Computed values

- rocksalt scandium(III) nitride(110) surface, d$_{slab}$ = 7.9 Å: DFT (PBEsol) workfunction 3.18 eV
- B$_3$NP$_2$(100) surface [Imm2, no. 44], d$_{slab}$ = 4.5 Å: LAK workfunction 5.89 eV